Calculated properties

DD-r2SCANH run on Mg2Cd4Se3Te3 in Cm, No. 8 finished: theoretical widest band gap in the vicinity of the Fermi level = 1.863 eV, theoretical gap between the highest occupied and lowest unoccupied levels = 1.863 eV